formula	symmetry	system	theory	remark	result	measured
IrBiPbSe4Br	C2/m, no. 12	without spin polarization	r2SCAN+rVV10	-	volume 26 Å³ per atom	-
ScVN2	R-3m	double counting: following, bands: r2scan, kelvin: 600	r2SCAN+DMFT at 600 K, paramagnetic	-	paramagnet's gap by DMFT 0.0 eV; paramagnet's largest lasting local moment along one axis by DMFT 0.57 μB; largest instantaneous local moment along one axis by DMFT 1.81 μB	-
LiMnFeIrPt2	P4/mmm	-	r2SCAN	-	bulk modulus 139 GPa	-
Cd2SrO3	Cmcm, no. 63	-	r2SCAN	-	shear modulus 24 GPa; Young's modulus 67 GPa	-
LiPd2Al	I4/mmm	-	r2SCAN	-	bulk modulus 133 GPa	-
Ti5Te6	R-3, no. 148	-	r2SCAN+rVV10	the magnetic order is undecided	net moment 0.4 μB per atom	-
wurtzite beryllium selenide	-	-	r2SCAN+rVV10	-	density 4.28 g/cm³; cohesive energy 4.23 eV/atom	BeSe (F-43m): cohesive energy = 725 kJ/mol (heats of formation); BeSe (sphalerite, F-43m): density = 4.315 g/cm³
Mo3BN5	P1, no. 1	-	r2SCAN	-	density 5.84 g/cm³; energy above competing phases 77 meV/atom; cohesive energy 5.89 eV/atom; states at Fermi level 0.10 per eV per atom	-
Mg4MnV3P4O17HF3	P1, no. 1	-	r2SCAN+U	-	bulk modulus 79 GPa	-
VTi2Sr3N6	P4/nmm, no. 129	u: 5.8, j: 0.29, double counting: fixed, bands: pbesol, kelvin: 600	PBEsol+DMFT at 600 K with U = 5.8 eV, J = 0.29 eV and a fixed double counting	-	magnetic ions' share of the states at the poorer edge of the gap by DMFT, taken as 0 if there is no gap or a wide band sets it 0.00 %	-
MnHf10Sb5	I422, no. 97	-	r2SCAN	-	bulk modulus 125 GPa	-
FeNi4AsTe2	Pc	-	r2SCAN	-	net moment 0.0 μB per atom	-
Mn6WSc2	I41/amd, no. 141	-	r2SCAN	-	volume 15 Å³ per atom	-
BiCuC2O6	Pbcn, no. 60	-	r2SCAN+rVV10	-	calculated band gap 2.3 eV	-
NiFeSi	Pnma, no. 62	-	PBEsol	-	energy of formation -0.5 eV per atom	-
CaB2C2	P4/mbm, no. 127	-	HSE06	-	calculated band gap 0.0 eV	-